Calculated properties

formula  symmetry  system  functional  remark  result
4H-silicon carbide  P6_3mc, no. 186  complex formed by a Cl-on-C substitution and a N-on-C substitution (ClC–NC), most stable configuration of each charge state  DD-r²SCAN  not checked against measurements  trap level Et − Ev (0/+1) 2.74 eV; pressure derivative of the (+1/0) level position above the valence-band maximum 6 meV/GPa; pressure coefficient of EC − ε(+1/0) -4 meV/GPa
Si(100)-(2×1):H with one H bonded to each Si of every dimer  -  band of the Si-Cl stretch of Cl bonded to Si (one mode per cell) at the reacting site after the step Si-H* + HfCl4 → Si-Cl* + HfHCl3, 1.2 nm² surface cell  GGA-PBEsol  not checked against measurements; the product may have lower forms  IR band intensity per simulation cell (electric field along the surface normal) 24 km/mol
amorphous GaZnO_x (Ga/Zn = 5/1)  -  Ga atom (bonded to 4 O; 2.88 Å from the defect) at an O vacancy holding one H (charge +1; as H on metal; the missing O was bonded to 2 Ga and 1 Zn; nearest metals Ga at 1.8 Å, Ga at 2.2 Å, Zn at 2.4 Å, Ga at 2.9 Å and Ga at 3.1 Å)  HSE06 on r²SCAN geometries  such values missed their lab check; a learned potential made the glass  ⁷¹Ga QCC (C_Q) 17.8 MHz
TiSi2(001) (Strukturbericht C54, clean surface)  -  surface Ti atom (bonded to 7 Si, and to Cl of the adsorbate; 0.1 Å above the adsorbate-free surface's top heavy atom) beside reacted AlMeCl2 (inserted into a surface bond), θ = 0.64 nm⁻²  r²SCAN ΔSCF on r²SCAN+rVV10 geometries  its lab check passed, but had no case like this; the thin slab distorts; the surface is metastable, as it has a lower form; other products may be lower  binding energy offset of the titanium 2p3/2 photoemission peak from the substrate's own peak 0.67 eV; ΔBE_initial(Ti 2p3/2) vs. substrate peak 1.03 eV; final-state relaxation term in BE(Ti 2p3/2) − BE(substrate Ti 2p3/2) -0.36 eV
clean Ag(111)  -  ordered monolayer of the alcohol C8H18O (R-OH → RO* + ½ H2, R = octyl)  BEEF-vdW on rev-vdW-DF2 geometries  not checked against measurements; a small difference, which magnifies errors  reaction energy ΔEr per molecule inserted into the monolayer (from 3.97 to 4.63 molecules/nm², negative if downhill) -0.2 eV; reaction energy ΔEr per molecule inserted into the monolayer (from 4.63 to 5.56 molecules/nm², negative if downhill) 1.4 eV
hydroxyl-covered monoclinic ZrO2(001) with a bridging OH density of 7.5 × 10¹⁴ cm⁻²  -  surface Zr atom (bonded to 6 O, and to O of the adsorbate; 1.1 Å below the adsorbate-free surface's top heavy atom) beside the adsorbed product of the step O-Hf(NMe2)3* + H2O → O-Hf(NMe2)2(OH)* + HNMe2 (earlier: Hf(NMe2)4 binds at O-H and loses NMe2 as HNMe2), θ = 0.93 nm⁻²  r²SCAN+rVV10  the product may have lower forms  shortest Zr-O bond distance 2.02 Å; longest Zr-O bond distance 2.33 Å; d(Zr–O_ads) 2.25 Å
interstitial O near the interface of amorphous Al2O3 on amorphous SiO2  -  5.5 Å into the amorphous SiO2 from interface 1, bonded to 2 Si at charge +1, bonded to 2 Si at charge -2, Fermi level at the VBM of amorphous Al2O3, against O2 molecules  r2SCAN meta-GGA  one site in one model; the defect moves or rebonds away from this site; not converged with the cell's size; not checked against measurements  E^f (q = +1) 1.15 eV; E^f (q = 0) 0.71 eV
amorphous SiO2 with 1.4 free OH per nm²  -  etch step (*O)SiF3 + HCl(g) → *OH + SiClF3(g) (HCl breaking the last Si-O back bond; once the site has reacted with 2 HF), at the Si that starts bonded to F at 1.56, F at 1.57, F at 1.58 and O at 1.59 Å, whose 1.59 Å bond breaks, 1.45 nm² cell  HSE06-D3(BJ)//r²SCAN+rVV10  one patch of a glass that a learned potential made; one site of one small amorphous model; the surface is metastable, as it has a lower form  theoretical band gap of the thin slab before the reaction step, including surface states 6.79 eV; pre-reaction highest occupied energy level of the slab with respect to vacuum -8.91 eV; slab conduction band minimum (CBM) including surface states, relative to vacuum, before reaction -2.13 eV; theoretical thin-slab energy gap at the reaction saddle point, taking surface states into account 6.38 eV; theoretical electronic band gap of the thin slab model at the end of the step, including surface states, with any evolved gas removed 6.77 eV; highest occupied orbital energy ε_HOMO of the slab relative to E_vac (post-step, any volatile product removed) -8.55 eV
rhombohedral bismuth triselenide  R-3m, no. 166  Sn-on-Se substitution (SnSe), 6c Wyckoff site, 3 Bi neighbors, mean distance 2.85 Å  r²SCAN+rVV10  -  N_unpaired (q = +4) 0.0; N_unpaired (q = +3) 1; N_unpaired (q = 0) 0.0; N_unpaired (q = -1) 1
the reaction H2* → 2 H* on Si-terminated tetragonal WSi2(112) precovered with 12.1 O per nm²  -  1.24 nm² cell  RPBE//rev-vdW-DF2  not checked against measurements; the surface itself rearranges; the layer rearranges into a higher form than its reference, and a lower one may exist; may include a further rebuilding of the surface; the products may have a lower form, or attract  ΔEr (each adsorbed species calculated separately) 0.11 eV
diamond (carbon)  -  Sn-vacancy complex (SnC–VC), charge +1, spin 1/2, about C2h symmetry, nucleus: C with 4 C at 1.51 to 1.55 Å, 1.51 Å from the atom with the most spin, mean of 2 alike  HSE06 hybrid DFT  -  smallest-magnitude principal value of the ¹³C hyperfine tensor -7.42 MHz; intermediate-magnitude principal value of the ¹³C hyperfine tensor -9.28 MHz; largest-magnitude principal component of the carbon-13 HFC tensor -10.1 MHz; core-polarization contribution to the ¹³C isotropic hyperfine coupling constant 0.56 MHz
amorphous oxide with a metal composition of In:Ga:Zn = 1:1:2  -  O atom (bonded to 2 Ga and 1 Zn at 1.84 to 2.01 Å), no defects, quench #7  r²SCAN with semicore states  such values missed their lab check; a learned potential made the glass  ¹⁷O C_Q 5.40 MHz
monoclinic HfO2  P21/c  N on O's site next to Y on Hf's site, charge -1, spin 1/2, on the O site with 4 Hf at a mean 2.20 Å, about C1 symmetry, nucleus: N with 3 Hf at 2.15 to 2.22 Å and 1 Y at 2.45 Å, part of the defect and with the most spin  PBEsol on HSE06 geometries  this charge is never the stable one  a_iso(¹⁴N) 14.5 MHz; ¹⁴N anisotropic hyperfine constant b (A∥ = a + 2b) 31.5 MHz; ¹⁴N nuclear quadrupole coupling constant 5.37 MHz; spin density integrated over the atom's Voronoi cell 0.712 electrons
Si-Ge bond breaking by HF2⁻(aq) in SiGe modeled as a SiH2(GeH3)-GeH3 cluster  -  associative attack at 1 molar etchant, with 4 more water molecules included explicitly  r²SCAN-D4/SMD//B3LYP-D4  this method missed its lab check; in ωB97M-V/SMD it lies below a neighboring minimum, so is no barrier from that side  ΔG_TS4 relative to the sum of the isolated reactants (H transfer, T = 25 °C) 56.3 kJ/mol
InGaZnO4  P2/m  Ir on Ga's site, Ga and Zn ordered in rows, charge 0, spin 1, about Cs symmetry, nucleus: In with 6 O at 2.15 to 2.23 Å, 3.65 Å from the atom with the most spin, mean of 2 alike  PBEsol on HSE06 geometries  -  CQ(¹¹⁵In) 151 MHz; spin density integrated over the atom's Voronoi cell 0.001 electrons
the reaction Ni(Me-amd)2* → Ni(Me-amd)* + Me-amd* on Ni/Si-terminated NiSi(111) precovered with 7.8 Ni per nm²  -  1.54 nm² cell, Me-amd: N,N'-dimethylacetamidinate  harmonic transition-state theory on r²SCAN+rVV10//rev-vdW-DF2  the same calculation in rev-vdW-DF2 missed its lab check on clean surfaces' barriers; the saddle has no imaginary mode on a rigid slab; may be too fast, as any rise to the separated fragments isn't counted  log10 of the reaction probability per gas-surface collision at 300 °C 0.0
Cl/Si0.5Ge0.5(100)-(2×1) with two Cl per dimer, one on each atom  -  F atom (bonded to Si of the surface; one of 3 alike) of reacted ClF3 (split into Cl (on Si) and 3 × F (on Si)), θ = 0.82 nm⁻²  HSE06 ΔSCF on r²SCAN+rVV10 geometries  one random arrangement of the alloy; other products may be lower  binding energy Eb of the fluorine 1s level with respect to the vacuum level of the surface without adsorbates (calibrated to one measured line) 691.81 eV
amorphous InGaO_x (In/Ga = 1/1)  -  Ga atom (bonded to 4 O; 3.00 Å from the defect) at interstitial H (charge -1; as a hydroxyl; nearest metals Ga at 2.4 Å, In at 2.5 Å, In at 2.6 Å, Ga at 2.6 Å and Ga at 2.8 Å)  r2SCAN meta-GGA  such values missed their lab check; a learned potential made the glass; it may ionize in a larger cell; metals trap two of the electrons, and in HSE06 such forms are almost never as stable as charge +1; includes a lasting rearrangement of the glass  ⁷¹Ga QCC (C_Q) 25.5 MHz; EFG tensor asymmetry 0.55
diffusion of Mo along the (11-21)[1-100] symmetric tilt GB in hcp Ru  -  -  GGA-PBEsol  the same calculation in r2SCAN missed its lab check  activation energy Q for diffusion parallel to [1-100], incl. any defect formation 3.48 eV; activation energy Q for diffusion parallel to [11-2-6], incl. any defect formation 3.48 eV; minimum activation energy over directions, referenced to bulk diffusion -2.07 eV; Ea,gb(min) − Ea,bulk + ΔE_seg -2.25 eV
bare Ta(110)  -  reaction MoCl4* → MoCl3* + Cl* (further dissociation; following MoCl5 → MoCl4* + Cl*; the grafted Mo is bonded to four Ta of the surface), 1.23 nm² cell  rev-vdW-DF2//r²SCAN+rVV10  not checked against measurements; other bonds change too; the starting surface has a lower form  reaction energy -0.38 eV
oxidative addition Ru(CO)3(g) + CH3CH2I(g) → Ru(C2H5)I(CO)3(g)  -  -  ωB97X-D3(BJ)  -  ΣZPE(products) − ΣZPE(reactants) 4.5 kJ/mol
CH2-bridged OSG (SiCOH) with CH2 at 25% of the bridging sites (modeled as Si32C16O48H32)  -  reaction Si-C + HBr → Si-Br + H-C of one molecule with one Si-C bond, attack at the Si of one SiO2C2 unit, 1.87 Å bond picked for low saddle-point energy, leaving C attached to 2 H and 2 Si at 109°, 110° and 111° to this bond  PBE0-D3(BJ) on r²SCAN+rVV10 geometries  the glass is a bond-switching model; the highest of 2 saddles  theoretical gamma-point energy gap of the simulation cell at the TS geometry 4.55 eV
the reaction SiHI2* → SiHI* + I* on Co/Si-terminated CoSi2(110)  -  -  harmonic transition-state theory on optB88-vdW//rev-vdW-DF2  the same calculation in rev-vdW-DF2 missed its lab check on barriers  log10(kf/s⁻¹) at 200 °C 11.7; log10(kf/s⁻¹) at 300 °C 11.8; log10(kf/s⁻¹) at 400 °C 11.9; log10(k_rev/s⁻¹) at 300 °C, per site at unit coverages 10.2
the reaction SiH3CH3* → CH3* + SiH3* on Si-terminated tetragonal MoSi2(112) precovered with 16.9 Si per nm²  -  1.24 nm² cell  rev-vdW-DF2  the layer has a lower arrangement that the search missed; the surface itself rearranges; counts from the reactant's rearranged layer; the top may be too high, as its layer is in a higher form than the reactant's  TS C···Si distance (bond cleavage) 2.16 Å; magnitude of the TS imaginary frequency with the slab atoms held fixed 254 cm⁻¹; transition-state net Bader charge of the adsorbate -0.11 e; ΔZPE‡ (forward) -0.03 eV